Within HISS, WNbC2 (Pmm2) is found to have a DOS near EF (about ±0.2 eV) of 0.462 states/eV per atom and an average Fermi velocity of 4.472 10⁵ m/s.
Within SCAN, In2PdNi (P4/mmm) is found to have a DOS near EF (about ±0.2 eV) of 0.401 states/eV per atom and an average Fermi velocity of 8.293 10⁵ m/s.